Simulation summary

Compound	Symmetry	Case	Method	Remark	Result
non-crystalline Si$_{2}$N$_{2}$O with 1.7 NH$_{2}$, 3.4 OH and 3.4 NH terminations per nm²	-	intact adsorbed butanal, coverage 0.85 per nm²	r2SCAN on r2SCAN+rVV10 geometries	one small patch, and a learned potential made the glass; the surface is metastable, as it has a lower form	change in the vacuum energy level from the adsorbate-free to the adsorbate-covered surface -0.31 eV
CCHN(ads) → CHC(ads) + N(ads) on CoSi$_{2}$(110) with mixed Co/Si termination	-	-	harmonic transition-state theory on r2SCAN+rVV10//rev-vdW-DF2	the same calculation in rev-vdW-DF2 missed its lab check on barriers	log10 of the rate constant of the forward reaction in s⁻¹ at 200 °C 3.6; log10 of the rate constant of the forward reaction in s⁻¹ at 300 °C 5.3; log10 of the rate constant of the forward reaction in s⁻¹ at 400 °C 6.5; log10 of the reverse reaction rate per site in s⁻¹ at unit coverages and 300 °C 8.2
Co(0001) slab, initially bare, with Cl surface coverage of 6.3 atoms per square nanometre	-	removal of one surface atom as Co(g), 0.63 nm² cell	rev-vdW-DF2//r2SCAN+rVV10	not checked against measurements; an upper bound	E$_{rem}$, lowest value among the sites found, any ligands sourced from the surface 6.18 eV
Al(CH$_{3}$CH(CH$_{2}$)CH$_{3}$)F$_{2}$* → AlF$_{2}$* + CH$_{3}$CH(CH$_{2}$)CH$_{3}$* on the Al-terminated NiAl(100) surface	-	-	RPBE//rev-vdW-DF2	-	reaction barrier measured from the adsorbed reactant 0.87 eV; E$_{TS}$ relative to the gas-phase reactant -0.87 eV
Si(110) slab with H atoms on the remaining surface sites	-	band of the Si-H stretch of SiH bonded to three Si (mixed with the antisymmetric Ge-H stretch of GeH3 bonded to Ge; 2 modes per cell) at the reacting site after the step Ge2H6(g) → GeH3* + GeH3* (at two bonded surface atoms (bare Ge and bare Ge)), 1.3 nm² cell	r2SCAN+rVV10	the product may have lower forms	lowest harmonic normal-mode frequency within the band 2164 cm-1; ω$_{harm}$ (highest mode of the band) 2178 cm-1; harmonic wavenumber ν̃ probed by a surface-normal electric field 2178 cm-1; harmonic wavenumber for an electric field parallel to the surface 2165 cm-1
initially bare Ag(111), after adsorbing 1.2 Br per nm²	-	0.86 nm² cell	RPBE//r2SCAN+rVV10	r2SCAN+rVV10 missed its lab check on level shifts	electronic work function 4.59 eV; ΔΦ relative to the unmodified surface 0.33 eV
amorphous In-Ga oxide (In:Ga = 1:1)	-	O atom (bonded to 3 Ga; 2.95 Å from the defect) at interstitial H (charge -1; as a hydroxyl; nearest metals In at 2.4 Å, Ga at 2.6 Å, In at 2.8 Å, Ga at 3.1 Å and Ga at 3.3 Å)	HSE06 on r2SCAN geometries	such values missed their lab check; a learned potential made the glass; metals trap two of the electrons, and in HSE06 such forms are almost never as stable as charge +1; the sign means little, as η is near 1	¹⁷O quadrupole coupling C_Q (eQV_zz/h) 3.95 MHz
monoclinic zirconia	P2$_{1}$/c	substitutional Hf impurity at the Zr site complexed with a substitutional Mg impurity at the Zr site, charge 0, atom: Hf with 7 O at 2.05 to 2.26 Å, part of the defect	r2SCAN ΔSCF	such values missed their lab check, which had only other elements; the frozen core may make Hf's shifts 10 to 20% too large	Hf 4f XPS chemical shift vs. Hf on the Zr site (q = 0) -0.14 eV; initial-state contribution to the Hf 4f core-level shift relative to substitutional Hf on the Zr site in charge state 0 -0.15 eV; core-hole screening contribution to the Hf 4f binding-energy shift with respect to substitutional Hf_Zr with charge 0 0.01 eV
amorphous oxide with a metal composition of In:Ga:Zn = 3:1:2	-	Zn atom (bonded to 4 O; 2.99 Å from the defect) at an O vacancy holding one H (charge +1; as H on metal; the missing O was bonded to 3 In and 1 Ga; nearest metals Ga at 1.9 Å, In at 2.2 Å, In at 2.3 Å, In at 2.7 Å and Zn at 3.0 Å)	HSE06 on r2SCAN geometries	such values missed their lab check; a learned potential made the glass	⁶⁷Zn quadrupole coupling constant (C_Q) 30.7 MHz
aqueous conversion of [Mo(C2O4)(OH)2(H2O)2] (distorted octahedral, triplet, ligand bound by 2 carboxyl O) to [MoO(C2O4)(H2O)3] (octahedral, singlet, ligand bound by 2 carboxyl O)	-	balanced by liquid water; ligand, in any protonation state: oxalate	LC-ωPBE-D3(BJ)/SMD//B3LYP-D4 with no outer waters	not checked against measurements	change in standard Gibbs free energy at 25 °C 12.6 kJ mol⁻¹
Rh(acac)(CO)$_{2}$(ads) → Rh(CH$_{3}$C(O)CHC(CH$_{2}$)O)(CO)$_{2}$(ads) + H(ads) on Rh(111) at a preadsorbed CO coverage of 7.6 nm⁻²	-	1.57 nm² cell, acac: acetylacetonate	RPBE//rev-vdW-DF2	the barrier may be far too high, as the path may not begin at the reactant's lowest pose	E$_{TS}$ relative to the gas-phase reactant 2.61 eV; difference in gas-referenced transition-state energy between the covered and clean surfaces (covered − clean) 2.86 eV
diamond-cubic Ge	Fd-3m	Si on Ge's site next to interstitial Li, at the measured lattice, charge +1, C2v symmetry, local vibrational mode: the highest of 6, shared by the defect's Si and Li	r2SCAN	-	proportion of the vibrational mode's kinetic energy localised on the silicon of the defect 0.46; proportion of the vibrational mode's kinetic energy localised on the lithium of the defect 0.39; higher of the kinetic energy distribution (KED) fractions for the 2 germanium atoms 2.45 Å from the defect's silicon 0.03; lesser of the fractional contributions to the mode kinetic energy from the 2 Ge neighbours 2.45 Å away from the Si of the defect 0.03; kinetic energy fraction of the mode localized on a Ge neighbor at 2.41 Å from the defect Si 0.03; angle of the mode eigenvector to a ⟨100⟩ axis at the defect's silicon atom 5 deg
Si3H8 adsorbed on Si-terminated C54-TiSi2(111) precovered with 1.7 C6H6 per nm²	-	1.82 nm² cell	rev-vdW-DF2	this method missed its lab check on clean surfaces; a pose with a barely broken bond is lower; an adsorbed state may be short-lived; it may split as it lands; the clean surface's cell may differ in width; it binds differently on the clean surface	ΔE$_{ads}$ relative to the clean surface (positive = weaker adsorption) 0.17 eV
3C-SiC (F-43m) with Mg on 1.56% of the C sites (7.6×10²⁰ cm⁻³)	-	periodic array of neutral dopants, at the undoped r2SCAN lattice, site symmetry 3m, no spin-orbit coupling	r2SCAN	not checked against measurements; another form is close in energy, and other methods may prefer it	computed mean energy of the in-gap dopant band (VBM = 0) 1.34 eV; computed E$_{bottom}$(in-gap impurity band) − E$_{V}$ 1.09 eV; computed upper edge of the dopant-induced band in the gap with respect to the valence-band maximum 1.54 eV; occupied fraction of the impurity-derived gap states 100 %; degree of localisation on Mg of the impurity band in the gap 4 %; fraction of the in-gap impurity band localized on the nearest neighbors of Mg 40 %
aqueous-phase acid hydrolysis by H$_{3}$O⁺ of the Si–O linkage in gallium silicate modeled as the cluster SiF$_{3}$-OGa(OH)$_{2}$(H$_{2}$O)	-	3 further explicit waters, etchant at 1 mol/L, associative path	r2SCAN-D4/SMD//B3LYP-D4	this method missed its lab check; the metal has fewer neighbors than in many solids, so may react far more easily than its film; the metal may hold too few waters; forms with a further bridge, which can be much lower, were left out	free energy of activation ΔG$_{act}$ (25 °C, max. rise from reactants or any prior minimum) 31.7 kJ mol⁻¹; log₁₀(k$_{TST}$/s⁻¹) per bond (25 °C, [etchant] = 1 M) 7.2
pristine (0001) facet of hexagonal-phase La$_{2}$O$_{3}$	-	C atom (bonded to 3 H and Si; one of 6 alike) of intact adsorbed SiMe3(NHSiMe3), coverage 0.83 per nm²	r2SCAN+rVV10	-	bond length d(C-H) 1.09 Å; bond length d(C-Si) 1.88 Å; Δz above the uppermost heavy atom of the adsorbate-free surface 5.0 Å
NH$_{3}$* → NH$_{2}$* + H* on Ir(211) already carrying 9.1 × 10¹⁴ NH/cm²	-	1.09 nm² cell	r2SCAN+rVV10//rev-vdW-DF2	the same calculation in rev-vdW-DF2 missed its lab check on clean surfaces' barriers	reaction barrier measured from the adsorbed reactant 1.51 eV; E$_{TS}$ relative to the gas-phase reactant 0.43 eV; difference in gas-referenced transition-state energy between the covered and clean surfaces (covered − clean) 1.16 eV
aqueous reaction H15FSi10 (SMILES F[SiH]1[SiH]2[SiH2][SiH]3[SiH2][SiH]([SiH2]2)[SiH2][SiH]1[SiH2]3) + HOCl → HCl + H15FOSi10 (SMILES F[SiH]1O[SiH]2[SiH2][SiH]3[SiH2][SiH]([SiH2]2)[SiH2][SiH]1[SiH2]3)	-	undissociated molecules at 1 mol/L in pure water, no explicit solvent	ωB97M-V/SMD//B3LYP-D4	checked against only a few measurements	reaction Gibbs energy Δ$_{r}$G at 25 °C -415.4 kJ mol⁻¹; electronic energy of reaction -420.1 kJ mol⁻¹
θ-alumina	C2/m	substitutional F impurity at the O site complexed with a substitutional N impurity at the O site, charge -1, spin 1/2, on the O site with 3 Al at a mean 1.83 Å and the O site with 4 Al at a mean 1.93 Å, about C1 symmetry, nucleus: Al with 4 O at 1.78 to 1.85 Å, 2.6 Å from the atom with the most spin	HSE06	this charge is never the stable one; the isotropic part lacks core polarization	smallest-magnitude principal value of the ²⁷Al hyperfine tensor 227 MHz; intermediate-magnitude principal value of the ²⁷Al hyperfine tensor 227 MHz; principal ²⁷Al hyperfine coupling of largest magnitude 278 MHz
HZO (HfZrO$_{4}$)	Pc	substitutional Al impurity at the Hf site complexed with a substitutional Y impurity at the Zr site, polar orthorhombic phase, Hf and Zr in alternate (001) planes, charge -1, spin 1/2, about C1 symmetry, nucleus: Y with 7 O at 2.13 to 2.45 Å, part of the defect, 2.45 Å from the atom with the most spin	r2SCAN on HSE06 geometries	this charge is never the stable one	spin density integrated over the atom's Voronoi cell -0.003 electrons
gaseous SiCl2(NH2)	-	name: amidodichlorosilicon	binary-encounter-Bethe (BEB) theory on Hartree-Fock orbitals with an ωB97M-V threshold	this method missed its lab check	total electron ionization (EI) cross-section maximum 11.5 Å²
(110)-oriented aluminum with 8.9 × 10¹⁴ bromine atoms/cm² added to its bare surface	-	recoil ejection of Br from the surface, kick along the outward normal to the Br atom, which has 1 Br-Al bond to the surface and is outermost, 0.90 nm² cell at 0 K	RPBE on r2SCAN geometries	the same calculation in r2SCAN missed its lab check on differences between elements' cohesive energies	energy to remove a neutral Br atom to infinity without relaxation 3.91 eV
pentatitanium trisilicide (Ti$_{5}$Si$_{3}$)	P6$_{3}$/mcm	vacancy-mediated Zr diffusion, on Ti's site, paired with a vacancy of Ti	optB86b-vdW on r2SCAN geometries	the same calculation in r2SCAN missed its lab check; a structure wasn't relaxed in its final electronic state	activation energy of diffusion at a fixed vacancy concentration 2.78 eV
ruthenium aluminide (RuAl)	Pm$\bar{3}$m	Ti-H pair (Ti on Al's site and interstitial H), CsCl type structure, 108-site supercell	r2SCAN	not checked against measurements	binding energy E$_{b}$ in the most energetically favorable arrangement identified (positive values indicate attraction) 0.149 eV